First-principles data

Task: estimate the r²SCAN result for the β polymorph of Ga<sub>2</sub>O<sub>3</sub> (C2/m) with 6.3×10²⁰ arsenic atoms per cm³ in place of 1.67% of its gallium atoms (neutral dopant in a periodic supercell, site coordinated by 6 O, undoped r2SCAN lattice parameters, C<sub>s</sub> site symmetry, without SOC) (remark: not checked against measurements; another form is close in energy, and other methods may prefer it).
Answer: ΔE<sub>C</sub> on doping, lowest sublevel of the split edge -1.491 eV, Bloch spectral weight of the lowest-lying level of the split CB edge 14 %, shift of the second-lowest split CBM level upon doping 0.172 eV and unfolding weight of the second CBM sublevel in order of increasing energy 86 %